Compound; System; Theory; Remark; Result
α-cristobalite SiO2(101) slab with 4.9 single Si–OH groups per square nanometer of surface; "reaction O-Si(SiCl3)Cl(OH)* + H2O → O-Si(SiCl3)(OH)2* + HCl (co-reactant's ligand exchange; following O-H* + Si2Cl6 → O-Si(SiCl3)Cl2* + HCl and then O-Si(SiCl3)Cl2* + H2O → O-Si(SiCl3)Cl(OH)* + HCl; the grafted Si is bonded to one O of the surface; SiCl3 = trichlorosilyl), 1.63 nm² supercell"; transition-state theory on HSE06-D3(BJ)//r2SCAN+rVV10; "r2SCAN+rVV10 missed its lab check on barriers; a higher saddle may lie on the way; a lower path may exist"; "base-10 logarithm of the forward reaction rate (s⁻¹ per vacant site) for the gaseous reactant at 1 Torr and 100 °C -6.2; base-10 logarithm of the forward reaction rate (s⁻¹ per vacant site) for the gaseous reactant at 1 Torr and 200 °C -4.7; base-10 logarithm of the forward reaction rate (s⁻¹ per vacant site) for the gaseous reactant at 1 Torr and 300 °C -3.7; base-10 logarithm of the forward reaction rate (s⁻¹ per vacant site) for the gaseous reactant at 1 Torr and 400 °C -3.1; log10 of the rate constant (s⁻¹) for reaction from the adsorbed state at 100 °C -4.6; log10 of the rate constant (s⁻¹) for reaction from the adsorbed state at 200 °C -1.2"
(000-1) face of 4H-SiC with a monolayer of F, one on each top C atom; etch step F(g) → F (on its neighbour Si), with the surface's C-Si parted (the first reaction of F• near the C-Si back bond of (*Si)3CF), 0.98 nm² surface cell; transition-state theory on HSE06-D3(BJ)//r2SCAN+rVV10; "this method missed its lab check on barriers; another bond may react more easily; on the hexagonally stacked one of this polytype's two terraces; semilocal DFT tends to lower or remove radicals' barriers"; "log10 of the rate per vacant site in s⁻¹ for barrier crossing from the gas phase, 1 Torr and 25 °C 1.4; log10 of the rate per vacant site in s⁻¹ for barrier crossing from the gas phase, 1 Torr and 250 °C 2.6; log10 of the rate per vacant site in s⁻¹ for barrier crossing from the gas phase, 1 Torr and 600 °C 3.4"
otherwise Cl-covered Si(001)-2×1; reaction GeH3SiH3(g) → GeH2SiH3* + H* (dissociative adsorption) at the two atoms of one dimer (bare Si and bare Si), 2.36 nm² cell; transition-state theory on HSE06-D3(BJ)//r2SCAN+rVV10 with a ωB97M-V cluster correction; r2SCAN+rVV10 missed its lab check on barriers; "base-10 logarithm of the forward reaction rate (s⁻¹ per vacant site) for the gaseous reactant at 1 Torr and 400 °C 4.4; base-10 logarithm of the forward reaction rate (s⁻¹ per vacant site) for the gaseous reactant at 1 Torr and 600 °C 3.8; base-10 logarithm of the forward reaction rate (s⁻¹ per vacant site) for the gaseous reactant at 1 Torr and 800 °C 3.4; base-10 logarithm of the forward reaction rate (s⁻¹ per vacant site) for the gaseous reactant at 1 Torr and 1000 °C 3.2; log10 of the rate constant (s⁻¹) for reaction from the adsorbed state at 400 °C 9.7; log10 of the rate constant (s⁻¹) for reaction from the adsorbed state at 600 °C 10.3"
CuCl(110) facet; ligand transfer Cl* + SiI(CH3)3 → I* + SiCl(CH3)3, which hands I to a top Cu atom (originally bonded to 3 Cl), 1.60 nm² surface cell; transition-state theory on ωB97M-V//r2SCAN+rVV10; "r2SCAN+rVV10 missed its lab check on barriers; the whole slab distorted, so it may not be the real surface"; "log10 of the rate per vacant site in s⁻¹ for barrier crossing from the gas phase, 1 Torr and 150 °C -6.0; log10 of the rate per vacant site in s⁻¹ for barrier crossing from the gas phase, 1 Torr and 250 °C -4.8; log10 of the rate per vacant site in s⁻¹ for barrier crossing from the gas phase, 1 Torr and 350 °C -4.0; log10 of the rate constant (s⁻¹) from the adsorbed state at 150 °C -2.2; log10 of the rate constant (s⁻¹) from the adsorbed state at 250 °C 0.5; log10 of the rate constant (s⁻¹) from the adsorbed state at 350 °C 2.3"
Ge(111), with one F on each top Ge atom; "etch step Br2(g) → Br (on a further Ge) + Br (on the site's own Ge), with the surface's Ge-Ge and Ge-Ge (the named bond) parted (the first reaction of Br2 near the Ge-Ge back bond of (*Ge)2GeF2; once the site has reacted with 1 F2), 1.25 nm² cell"; transition-state theory on r2SCAN+rVV10; "this method missed its lab check on barriers; an adsorbed atom starts beneath the surface; another bond may react more easily"; "log10 of the rate per vacant site in s⁻¹ for barrier crossing from the gas phase, 1 Torr and 25 °C -8.3; log10 of the rate per vacant site in s⁻¹ for barrier crossing from the gas phase, 1 Torr and 250 °C -3.9; log10 of the rate per vacant site in s⁻¹ for barrier crossing from the gas phase, 1 Torr and 600 °C -1.3; log10 of the rate constant (s⁻¹) from the adsorbed state at 25 °C -2.4; log10 of the rate constant (s⁻¹) from the adsorbed state at 250 °C 3.9; log10 of the rate constant (s⁻¹) from the adsorbed state at 600 °C 7.3"
bare zinc-blende ZnS(110); etch step CCl4(g) → CCl3 (near the surface, with no covalent bond to it) + Cl (on 1 Zn), where the CCl3 is held as a cation (CCl4 breaking its C-Cl bond), 1.22 nm² surface cell; transition-state theory on HSE06-D3(BJ)//r2SCAN+rVV10; "not checked against measurements; the saddle may be that of another motion"; "log10 of the rate per vacant site in s⁻¹ for barrier crossing from the gas phase, 1 Torr and 25 °C -10.5; log10 of the rate per vacant site in s⁻¹ for barrier crossing from the gas phase, 1 Torr and 250 °C -4.9; log10 of the rate per vacant site in s⁻¹ for barrier crossing from the gas phase, 1 Torr and 600 °C -1.8; log10 of the rate constant (s⁻¹) from the adsorbed state at 25 °C -8.4; log10 of the rate constant (s⁻¹) from the adsorbed state at 250 °C 0.9; log10 of the rate constant (s⁻¹) from the adsorbed state at 600 °C 5.8"
uncovered (010) surface of beta-phase Ga2O3; etch step CH2F2(g) → CH2F (on 1 O) + F (on 2 Ga), with the surface's O-Ga formed (CH2F2 breaking its C-F bond), 1.37 nm² surface cell; transition-state theory on r2SCAN+rVV10; "not checked against measurements; the surface is metastable, as it has a lower form"; "base-10 logarithm of the reaction rate in s⁻¹ per unoccupied site, starting from the gaseous reactant at 1 Torr and 250 °C -2.4; base-10 logarithm of the reaction rate in s⁻¹ per unoccupied site, starting from the gaseous reactant at 1 Torr and 600 °C -0.8; log10 of the rate constant in s⁻¹ for reaction from the adsorbed state at 25 °C -7.2; log10 of the rate constant in s⁻¹ for reaction from the adsorbed state at 250 °C 1.2; log10 of the rate constant in s⁻¹ for reaction from the adsorbed state at 600 °C 5.7"
hydroxylated (0001) surface of hexagonal La2O3 with 10.0 OH groups per nm²; reaction O-H* + InMe3 → O-InMe2* + CH4 (first ligand exchange), 1.20 nm² surface cell; transition-state theory on rev-vdW-DF2//r2SCAN+rVV10; r2SCAN+rVV10 missed its lab check on barriers; "log₁₀ of the rate of crossing the barrier from the gas, per free site, in s⁻¹, at p = 1 Torr and T = 200 °C 4.5; log₁₀ of the rate of crossing the barrier from the gas, per free site, in s⁻¹, at p = 1 Torr and T = 300 °C 3.5; log₁₀ of the rate of crossing the barrier from the gas, per free site, in s⁻¹, at p = 1 Torr and T = 400 °C 2.8; log10 of the rate constant in s⁻¹ from the adsorbed state at 100 °C 2.9; log10 of the rate constant in s⁻¹ from the adsorbed state at 200 °C 4.8; log10 of the rate constant in s⁻¹ from the adsorbed state at 300 °C 6.1"
H-covered In0.5Ga0.5P(001)-2×2; "reaction Zn(C2H5)2(g) + H* → ZnC2H5* + C2H6(g) (exchange with a surface group; the molecule's C atom bonds to the surface group's H atom, and the rest of the molecule stays on the surface) at a surface P atom, one H on each dimer, 1.28 nm² cell"; transition-state theory on rev-vdW-DF2//r2SCAN+rVV10; "not checked against measurements; one random arrangement of the alloy"; "base-10 logarithm of the forward reaction rate (s⁻¹ per vacant site) for the gaseous reactant at 1 Torr and 400 °C 0.3; base-10 logarithm of the forward reaction rate (s⁻¹ per vacant site) for the gaseous reactant at 1 Torr and 550 °C 0.6; base-10 logarithm of the forward reaction rate (s⁻¹ per vacant site) for the gaseous reactant at 1 Torr and 700 °C 0.8; log10 of the rate constant (s⁻¹) for reaction from the adsorbed state at 400 °C 7.5; log10 of the rate constant (s⁻¹) for reaction from the adsorbed state at 550 °C 8.4; log10 of the rate constant (s⁻¹) for reaction from the adsorbed state at 700 °C 9.1"
otherwise clean GaN(10-10) having one scandium atom in the nearest like top site not bonded to the site; "reaction NH3(g) + CH3* → NH2* + CH4(g) (exchange with a surface group; the molecule's H atom bonds to the surface group's C atom, and the rest of the molecule stays on the surface) at a surface Ga atom, H on an adjacent N, 1.32 nm² surface cell"; transition-state theory on rev-vdW-DF2//r2SCAN+rVV10; "not checked against measurements; the barrier may be largely the molecule's release from another site"; "log₁₀ of the rate of crossing the barrier from the gas, per free site, in s⁻¹, at p = 1 Torr and T = 700 °C 0.4; log₁₀ of the rate of crossing the barrier from the gas, per free site, in s⁻¹, at p = 1 Torr and T = 900 °C 0.7; log₁₀ of the rate of crossing the barrier from the gas, per free site, in s⁻¹, at p = 1 Torr and T = 1100 °C 0.8; log10 of the rate constant in s⁻¹ from the adsorbed state at 700 °C 4.7; log10 of the rate constant in s⁻¹ from the adsorbed state at 900 °C 6.0; log10 of the rate constant in s⁻¹ from the adsorbed state at 1100 °C 7.0"
GaAs(110), with one OH on each top Ga and one H on each top As; reaction O-H* + WF6 → O-WF5* + HF (first ligand exchange), 1.35 nm² cell; transition-state theory on RPBE//r2SCAN+rVV10; r2SCAN+rVV10 missed its lab check on barriers; "log₁₀ of the rate of crossing the barrier from the gas, per free site, in s⁻¹, at p = 1 Torr and T = 100 °C -16.0; log₁₀ of the rate of crossing the barrier from the gas, per free site, in s⁻¹, at p = 1 Torr and T = 200 °C -12.6; log₁₀ of the rate of crossing the barrier from the gas, per free site, in s⁻¹, at p = 1 Torr and T = 300 °C -10.4; log₁₀ of the rate of crossing the barrier from the gas, per free site, in s⁻¹, at p = 1 Torr and T = 400 °C -8.9"
fluorinated monoclinic ZrO2(-111), with 18.0 F per nm²; "ligand transfer F* + AlCl(CH3)2 → Cl* + AlF(CH3)2, which hands Cl to a top Zr atom (originally bonded to 5 F and 3 O; already with 1 Cl in place of as many F), 1.33 nm² cell"; transition-state theory on RPBE//r2SCAN+rVV10; "r2SCAN+rVV10 missed its lab check on barriers; a lower path may exist; the starting surface has a lower form; the surface is metastable, as it has a lower form"; "log10 of the rate per vacant site in s⁻¹ for barrier crossing from the gas phase, 1 Torr and 250 °C -10.8; log10 of the rate per vacant site in s⁻¹ for barrier crossing from the gas phase, 1 Torr and 350 °C -9.2"
InP(110) surface without adsorbates; reaction NH3 → NH2* + H* (dissociative adsorption), 1.47 nm² surface cell; transition-state theory on rev-vdW-DF2//r2SCAN+rVV10; r2SCAN+rVV10 missed its lab check on barriers; "log₁₀ of the rate of crossing the barrier from the gas, per free site, in s⁻¹, at p = 1 Torr and T = 300 °C -4.1; log₁₀ of the rate of crossing the barrier from the gas, per free site, in s⁻¹, at p = 1 Torr and T = 400 °C -3.2; log10 of the rate constant in s⁻¹ from the adsorbed state at 100 °C -10.7; log10 of the rate constant in s⁻¹ from the adsorbed state at 200 °C -5.8; log10 of the rate constant in s⁻¹ from the adsorbed state at 300 °C -2.7; log10 of the rate constant in s⁻¹ from the adsorbed state at 400 °C -0.4"
otherwise clean InAs(001)-β2(2×4); "reaction PH3(g) + Cl* → PH2* + HCl(g) (exchange with a surface group; the molecule's H atom bonds to the surface group's Cl atom, and the rest of the molecule stays on the surface) at a surface In atom at the trench's edge, a neighbouring As bears H, 2.96 nm² cell"; transition-state theory on r2SCAN+rVV10; "not checked against measurements; the products lie above the transition state; the saddle may be that of another motion"; "log₁₀ of the rate of crossing the barrier from the gas, per free site, in s⁻¹, at p = 1 Torr and T = 400 °C -1.1; log₁₀ of the rate of crossing the barrier from the gas, per free site, in s⁻¹, at p = 1 Torr and T = 550 °C -0.3; log₁₀ of the rate of crossing the barrier from the gas, per free site, in s⁻¹, at p = 1 Torr and T = 700 °C 0.3; log10 of the rate constant in s⁻¹ from the adsorbed state at 400 °C 3.5; log10 of the rate constant in s⁻¹ from the adsorbed state at 550 °C 5.2; log10 of the rate constant in s⁻¹ from the adsorbed state at 700 °C 6.5"
OH- and H-capped Si0.5Ge0.5(100) (each dimer's Si bearing OH, its Ge bearing H, on alternate sides of the row); etch step (*GeH)(*Si)2Si(OH) + H2O(g) → (*Si)2Si(OH)2 + *GeH2 (H2O breaking the Si-Ge dimer bond), Si site with starting neighbours O 1.66 Å, Si 2.35 Å, Si 2.37 Å, Ge 2.47 Å, cell area 1.22 nm²; transition-state theory on HSE06-D3(BJ)//r2SCAN+rVV10; "r2SCAN+rVV10 missed its lab check on barriers; one random arrangement of the alloy"; "log10 of the rate per vacant site in s⁻¹ for barrier crossing from the gas phase, 1 Torr and 25 °C -11.0; log10 of the rate per vacant site in s⁻¹ for barrier crossing from the gas phase, 1 Torr and 250 °C -5.3; log10 of the rate per vacant site in s⁻¹ for barrier crossing from the gas phase, 1 Torr and 600 °C -2.2; log10 of the rate constant (s⁻¹) from the adsorbed state at 25 °C -10.3; log10 of the rate constant (s⁻¹) from the adsorbed state at 250 °C -0.7; log10 of the rate constant (s⁻¹) from the adsorbed state at 600 °C 4.4"
clean (11-20) surface of GaN; "reaction AsH3(g) → AsH2* + H* (dissociative adsorption; AsH2 goes to the Ga atom and H to the N atom) at two bonded surface atoms (bare Ga and bare N), 1.14 nm² supercell"; transition-state theory on RPBE//r2SCAN+rVV10; "r2SCAN+rVV10 missed its lab check on barriers; a higher saddle may lie on the way"; "base-10 logarithm of the forward reaction rate (s⁻¹ per vacant site) for the gaseous reactant at 1 Torr and 700 °C -1.6; base-10 logarithm of the forward reaction rate (s⁻¹ per vacant site) for the gaseous reactant at 1 Torr and 900 °C -0.7; base-10 logarithm of the forward reaction rate (s⁻¹ per vacant site) for the gaseous reactant at 1 Torr and 1100 °C -0.1"
(0001)-oriented β-Si3N4 capped with F and NH at respective areal densities of 6.0 and 6.0 per nm²; "etch step (*N)SiF3 + COF2(g) → *N(COF) + SiF4(g) (COF2 breaking the last Si-N back bond; once the site has reacted with 2 HF), 1.50 nm² surface cell"; transition-state theory on r2SCAN+rVV10; this method missed its lab check on barriers; "base-10 logarithm of the reaction rate in s⁻¹ per unoccupied site, starting from the gaseous reactant at 1 Torr and 25 °C -36.0; base-10 logarithm of the reaction rate in s⁻¹ per unoccupied site, starting from the gaseous reactant at 1 Torr and 250 °C -20.5; base-10 logarithm of the reaction rate in s⁻¹ per unoccupied site, starting from the gaseous reactant at 1 Torr and 600 °C -12.0; log10 of the rate constant in s⁻¹ for reaction from the adsorbed state at 25 °C -31.6; log10 of the rate constant in s⁻¹ for reaction from the adsorbed state at 250 °C -13.5; log10 of the rate constant in s⁻¹ for reaction from the adsorbed state at 600 °C -3.8"
hydroxylated w-ZnO(10-10) (3.0 terminal OH, 3.0 bridging OH and 3.0 H2O per nm²); "reaction O-H* + Si2Cl6 → O-Si(SiCl3)Cl2* + HCl (first ligand exchange; SiCl3 = trichlorosilyl), 1.34 nm² surface cell"; transition-state theory on rev-vdW-DF2//r2SCAN+rVV10; "r2SCAN+rVV10 missed its lab check on barriers; a barrierless path may exist; a lower path may exist"; "log₁₀ of the rate of crossing the barrier from the gas, per free site, in s⁻¹, at p = 1 Torr and T = 100 °C 0.9; log₁₀ of the rate of crossing the barrier from the gas, per free site, in s⁻¹, at p = 1 Torr and T = 200 °C 0.7; log₁₀ of the rate of crossing the barrier from the gas, per free site, in s⁻¹, at p = 1 Torr and T = 300 °C 0.6; log₁₀ of the rate of crossing the barrier from the gas, per free site, in s⁻¹, at p = 1 Torr and T = 400 °C 0.6"
hydroxylated anatase TiO2(001), OH_t density = 4.7 nm⁻² (t = terminal); reaction O-H* + TiBr4 → O-TiBr3* + HBr (first ligand exchange), 1.28 nm² surface cell; transition-state theory on HSE06-D3(BJ)//r2SCAN+rVV10; "r2SCAN+rVV10 missed its lab check on barriers; a lower path may exist"; "log₁₀ of the rate of crossing the barrier from the gas, per free site, in s⁻¹, at p = 1 Torr and T = 300 °C 2.1; log₁₀ of the rate of crossing the barrier from the gas, per free site, in s⁻¹, at p = 1 Torr and T = 400 °C 1.9"
InN(0001) with H background coverage around the reaction site; "reaction Ga(CH3)3(g) + NH2* → NH(Ga(CH3)2)* + CH4(g) (exchange with a surface group; the two bonds swap partners) at a surface In atom, three out of four top-layer atoms carry H, as does an In next to the site, 1.30 nm² simulation cell"; transition-state theory on RPBE//r2SCAN+rVV10; "not checked against measurements; other bonds change too; the surface rearranged as it relaxed"; "log₁₀ of the rate of crossing the barrier from the gas, per free site, in s⁻¹, at p = 1 Torr and T = 400 °C -10.3; log₁₀ of the rate of crossing the barrier from the gas, per free site, in s⁻¹, at p = 1 Torr and T = 550 °C -8.4; log₁₀ of the rate of crossing the barrier from the gas, per free site, in s⁻¹, at p = 1 Torr and T = 700 °C -7.0"
MgF2(110); ligand transfer F* + SnCl4 → Cl* + SnFCl3, which hands Cl to a top Mg atom (originally bonded to 5 F), 1.58 nm² cell; transition-state theory on RPBE//r2SCAN+rVV10; "r2SCAN+rVV10 missed its lab check on barriers; a higher saddle may lie on the way; a lower path may exist; the products lie above the transition state; the saddle may be that of another motion"; "log10 of the rate per vacant site in s⁻¹ for barrier crossing from the gas phase, 1 Torr and 150 °C -12.7; log10 of the rate per vacant site in s⁻¹ for barrier crossing from the gas phase, 1 Torr and 250 °C -10.3; log10 of the rate per vacant site in s⁻¹ for barrier crossing from the gas phase, 1 Torr and 350 °C -8.6"
β-PbF2(111); ligand transfer F* + SiCl2(CH3)2 → Cl* + SiFCl(CH3)2, which hands Cl to a top Pb atom (originally bonded to 7 F), 1.35 nm² cell; transition-state theory on ωB97M-V//r2SCAN+rVV10; "r2SCAN+rVV10 missed its lab check on barriers; a barrierless path may exist; a lower path may exist"; "log10 of the rate per vacant site in s⁻¹ for barrier crossing from the gas phase, 1 Torr and 150 °C 3.1; log10 of the rate per vacant site in s⁻¹ for barrier crossing from the gas phase, 1 Torr and 250 °C 2.6; log10 of the rate per vacant site in s⁻¹ for barrier crossing from the gas phase, 1 Torr and 350 °C 2.3; log10 of the rate constant of crossing the barrier in s⁻¹ from the start of the path, 150 °C 9.4; log10 of the rate constant of crossing the barrier in s⁻¹ from the start of the path, 250 °C 9.9; log10 of the rate constant of crossing the barrier in s⁻¹ from the start of the path, 350 °C 10.2"
HfO2(-111) (monoclinic, chlorinated surface, 9.2 Cl/nm²); ligand transfer Cl* + Hdmae → dmae* + HCl (dmae = 2-dimethylaminoethoxide), which hands dmae to a top Hf atom (originally bonded to 4 O and 3 Cl), 1.31 nm² surface cell; transition-state theory on HSE06-D3(BJ)//r2SCAN+rVV10; "r2SCAN+rVV10 missed its lab check on barriers; a lower path may exist; includes the strain of a crowded layer"; "log10 of the rate per vacant site in s⁻¹ for barrier crossing from the gas phase, 1 Torr and 150 °C -7.5; log10 of the rate per vacant site in s⁻¹ for barrier crossing from the gas phase, 1 Torr and 250 °C -6.2; log10 of the rate per vacant site in s⁻¹ for barrier crossing from the gas phase, 1 Torr and 350 °C -5.2; log10 of the rate constant (s⁻¹) from the adsorbed state at 150 °C -2.0; log10 of the rate constant (s⁻¹) from the adsorbed state at 250 °C 0.8; log10 of the rate constant (s⁻¹) from the adsorbed state at 350 °C 2.8"
α-AlF3(01-12) + 1 AlF3; "ligand transfer F* + BCl3 → Cl* + BFCl2, which hands Cl to the added Al atom (originally bonded to 5 F; already with 1 Cl in place of as many F), 1.92 nm² surface cell"; transition-state theory on ωB97M-V//r2SCAN+rVV10; "r2SCAN+rVV10 missed its lab check on barriers; a higher saddle may lie on the way; the barrier may be largely the molecule's release from another site; the saddle may be that of another motion"; "log10 of the rate per vacant site in s⁻¹ for barrier crossing from the gas phase, 1 Torr and 250 °C -1.4; log10 of the rate per vacant site in s⁻¹ for barrier crossing from the gas phase, 1 Torr and 350 °C -0.8; log10 of the rate constant (s⁻¹) from the adsorbed state at 150 °C -2.1; log10 of the rate constant (s⁻¹) from the adsorbed state at 250 °C 1.0; log10 of the rate constant (s⁻¹) from the adsorbed state at 350 °C 3.1"